First-principles data

We ran r2SCAN on monoclinic Ni4Sr5Zn (C2/m) and found that its cohesion energy is 2.91 eV/atom, its electronic density of states at the Fermi level N(E_F) is 0.65 per eV per atom, its bare electronic specific heat coefficient γ is 15.2 mJ/(mol K²) and its calculated density is 4.29 g cm⁻³.
We ran r2SCAN+rVV10 on monoclinic K2PaS4Sn (P2/m) and found that its cohesion energy is 4.52 eV/atom and its calculated density is 4.26 g cm⁻³.
We ran r2SCAN+rVV10 on monoclinic Br8K2NpSn (P2/m) and found that its cohesion energy is 3.35 eV/atom and its calculated density is 4.02 g cm⁻³.
We ran r2SCAN+rVV10 on monoclinic CaIn2PaTe4 (P2/m) and found that its cohesion energy is 3.97 eV/atom and its calculated density is 6.09 g cm⁻³.